CCSD(T)//ωB97X-D3(BJ) gives the protolysis reaction Al(CH3)2Cl(g) + CH3C(O)OH(g) → Al(CH3C(O)O)(CH3)Cl(g) + CH4(g) (remark: the same calculation in ωB97M-V missed its lab check on activation energies) an activation enthalpy at 298 K (from separated reactants, singlet path) of -80.8 kJ/mol. ωB97M-V//ωB97X-D3(BJ) predicts that the protolysis reaction TaBr5(g) + HN(CH3)2(g) → Ta(N(CH3)2)Br4(g) + HBr(g) (remark: this method missed its lab check on activation energies; part of the path wasn't followed, so the barrier may be higher) has an activation enthalpy at 298 K (from separated reactants, singlet path) of 29.2 kJ/mol. CCSD(T)//ωB97X-D3(BJ) gives the gas-phase oxidative addition RhH(CO)3 + H2S → RhH2(SH)(CO)3 (remark: the same calculation in ωB97M-V missed its lab check on activation energies; its basis overbinds saddles with such heavy atoms, so the barrier is probably too low) an activation enthalpy at 298 K (from separated reactants, singlet path) of 27.9 kJ/mol. r2SCAN-D4//ωB97X-D3(BJ) gives the gas-phase reaction MoCp2 + Si(OOH)(OSiH3)3 → MoH(OOSi(OSiH3)3)Cp2 (second reactant: a molecular model of a hydroperoxide; surface modeled: silica) (remark: not checked against measurements) an activation enthalpy at 298 K (from separated reactants, singlet path) of -9.5 kJ/mol.